First-principles data

When vanadium at the tin position in rutile SnO2 [P4_2/mnm, #136] (charge state +1) is calculated with r2SCAN + T-matrix (remark: not checked against measurements; the defect's scattering is probably a little low; a weak resonance can come from the cell's size; the change in the bonds probably reaches beyond the atoms calculated), the resonant phonon-scattering frequency is 2.2 THz.
When gaseous FeH(CO)3 (name: tricarbonylhydridoiron) is calculated with binary-encounter-Bethe (BEB) theory on Hartree-Fock orbitals with an ωB97M-V threshold (remark: not checked against measurements; Hartree-Fock's electronic state may differ from DFT's), the total electron-impact ionization cross section at 8 eV is 0.00646 Å², the total electron-impact ionization cross section at 10 eV is 0.193 Å², the total electron-impact ionization cross section at 12 eV is 0.401 Å², the total electron-impact ionization cross section at 15 eV is 0.917 Å², the total electron-impact ionization cross section at 20 eV is 2.29 Å² and the total electron-impact ionization cross section at 30 eV is 5.58 Å².
When the fragmentation of gaseous CH3CHF into CHF and CH3⁻ upon electron capture (parent molecule: 1-fluoroethyl radical) is calculated with B2GP-PLYP-D3(BJ)//ωB97X-D3(BJ) (remark: not checked against measurements), the thermochemical threshold energy at 0 K is 3.88 eV.
When Na on Ga's site in wurtzite GaN [P63mc] (charge 0, spin 1, about Cs symmetry, nucleus: Ga with 4 N at 1.93 to 1.94 Å, 1.94 Å from the atom with the most spin, mean of 2 alike, the lower in isotropic coupling's size of 2 such) is calculated with HSE06 hybrid DFT (remark: the isotropic part lacks core polarization), the principal ⁶⁹Ga hyperfine value (smallest in size) is -47.9 MHz, the principal ⁶⁹Ga hyperfine value (middle in size) is -49.0 MHz and the principal ⁶⁹Ga hyperfine value (largest in size) is -49.5 MHz.
When interstitial H near the Al2O3/Al0.25Ga0.75N(0001) interface (5.0 Å into amorphous Al2O3 from interface 1, Ga face (0001) of Al0.25Ga0.75N against Al2O3, bonded to 1 O at charge +1 and to 2 Al at charge -1) is calculated with r2SCAN meta-GGA (remark: one site in one model; shallow levels aren't counted; its depth differs with its charge), the stable charge with the Fermi level at the VBM of Al0.25Ga0.75N is 1 e and the stable charge with the Fermi level at the CBM of Al0.25Ga0.75N is -1 e.
We ran HSE06-D3//r2SCAN+rVV10 on GeF4 bound to hydroxylated α-Al2O3(0001), areal density of bridging OH 15.3/nm² (adsorbed as the whole molecule, 0.73 per square nanometre) (remark: not checked against measurements) and found that its adsorption energy (negative if bound) is -1.39 eV.
When CHCCHCO* → CHCCH* + CO* on Rh(111) is calculated with optB88-vdW//rev-vdW-DF2 (remark: not checked against measurements), the reaction energy (each species adsorbed separately) is -0.73 eV.
We ran r2SCAN ΔSCF on r2SCAN+rVV10 geometries on a C atom (in C4H10Ga; bonded to 2 H, C and Ga; C-C 1.53 Å, C-Ga 1.96 Å) of reacted GaEt3 (split into C4H10Ga (on O) and C2H5 (on Ga)) on clean amorphous InGaZnO4 surface (adsorbate coverage of 0.86 per nm²) (remark: its lab check passed, but had no case like this; one small patch, and a learned potential made the glass; other products may be lower) and found that its core-level C 1s binding energy (from the vacuum level of the adsorbate-free surface, calibrated to one measured line) is 289.02 eV.
We ran rev-vdW-DF2 on r2SCAN+rVV10 geometries on single Cr atom on freestanding 1T-HfSe2 monolayer with two Se vacancies at nearest sites on opposite faces (remark: the same calculation in r2SCAN+rVV10 missed its lab check; the empty opening is metastable) and found that its binding energy (at its deepest site, against the free atom, positive if bound) is 2.70 eV, its energy relative to the free atom (at the transition state for passing through) is -1.77 eV, its energy relative to an adatom on the pristine sheet (at its deepest site) is -0.27 eV and its energy relative to an adatom on the pristine sheet (at the transition state for passing through) is 0.66 eV.
We ran harmonic transition-state theory on RPBE//rev-vdW-DF2 on the dissociation of adsorbed MoI into adsorbed Mo and I on Si-terminated hexagonal MoSi2(10-11) (remark: the surface itself rearranges; the saddle is mainly another motion than the bond's breaking) and found that its log10 of the forward rate constant in s⁻¹ (200 °C) is 0.1, its log10 of the forward rate constant in s⁻¹ (300 °C) is 2.3, its log10 of the forward rate constant in s⁻¹ (400 °C) is 3.8 and its log10 of the backward rate constant in s⁻¹ (300 °C, per site at unit coverages) is 10.1.
We ran r2SCAN+rVV10 on a surface Si atom (bonded to 4 Ni and Si, and to Si of the adsorbate; 0.2 Å above the adsorbate-free surface's top heavy atom) beside reacted SiMe3F (split into C3H9Si (on Si) and F (on Si)) on clean NiSi(010) surface (indexed in Pnma with b as the shortest axis) (adsorbate coverage of 0.89 per nm²) (remark: the thin slab distorts; the surface is metastable, as it has a lower form; other products may be lower) and found that its shortest bond length Si-Ni is 2.29 Å, its longest bond length Si-Ni is 2.47 Å, its bond length Si-Si is 2.48 Å and its bond length Si-Si (to the adsorbate) is 2.37 Å.
When the reaction Ti(C2H5)CpCl2* → Ti(C2H4)CpCl2* + H* on Al-terminated Al3Ti(110) is calculated with harmonic transition-state theory on RPBE//rev-vdW-DF2 (remark: the barrier may be too low, as DFT didn't follow the whole path; the barrier may be far too high, as the path may not begin at the reactant's lowest pose), the log10 of the backward rate constant in s⁻¹ (300 °C, per site at unit coverages) is 11.0.
We ran optB88-vdW//rev-vdW-DF2 on AlH2Br adsorbed on Mo(110) (remark: the same calculation in rev-vdW-DF2 missed its lab check on binding energies; some starts fell apart, so it may be short-lived) and found that its harmonic free energy of adsorption at 10 Pa (200 °C) is -1.76 eV, its harmonic free energy of adsorption at 10 Pa (300 °C) is -1.51 eV and its harmonic free energy of adsorption at 10 Pa (400 °C) is -1.25 eV.
We ran r2SCAN with semicore states on an O atom (bonded to 4 Zn at 1.95 to 1.99 Å) in amorphous Ga-Zn oxide (Ga:Zn = 1:2) (defect-free, quenched sample 2) (remark: such values missed their lab check; a learned potential made the glass) and found that its quadrupole coupling C_Q of ¹⁷O is 1.68 MHz.
We ran r2SCAN+rVV10//rev-vdW-DF2 on the reaction CH3CH2OH* → CH2CH2OH* + H* on Cu(111) (remark: not checked against measurements) and found that its reaction energy (each species adsorbed separately) is 0.62 eV.
When one He atom in hydrogenated amorphous silicon carbonitride (a-SiCN:H, 21 at.% H, Si46N32C26H28 cell) (bottleneck ring of one model cell (6 Si, 4 C, 2 N), center-to-nearest-atom distance 1.35 Å in the undisturbed glass, minimum contact distance 1.80 Å (He···H)) is calculated with rev-vdW-DF2 on r2SCAN+rVV10 geometries (remark: not checked against measurements; the glass is a bond-switching model), the barrier to permeation (highest point of the easiest path through the glass, relative to the free gas) is 1.31 eV and the barrier to diffusion (highest point of the easiest path through the glass, relative to the lowest site) is 1.37 eV.